DFT results

We ran GW (G0W0 from r2SCAN) on Sc2TaNbO8 [#82] and found that its calculated bandgap is 5.09 eV.

We ran r²SCAN on Fe8Ga [#71] and found that its calculated bandgap is 0.00 eV.